Formula & Space group & Case & Method & Mean density of states in a window of roughly ±0.2 eV centred on EF [states/eV per atom] \\
\hline
Ni3Cu3Sn2 & No. 25 & at p = 6 GPa & WC & 0.514 \\